At the PBE+D3(BJ) level, MoSeTe [P-3m1] shows a mean atomic volume of 22 Å3/atom.

At the RPBE level, AuNa2KO2 [Pnnm] shows a calculated largest gap near EF of 1.955 eV and a calculated E_gap (HOMO-LUMO) of 1.955 eV.

At the PBEsol level, Ag4Na2S3 [C2/m] shows a formation enthalpy of -0.4 eV/atom.

At the PBE level, ZrHfMg2O6 [R3] shows a formation enthalpy of -3.2 eV/atom.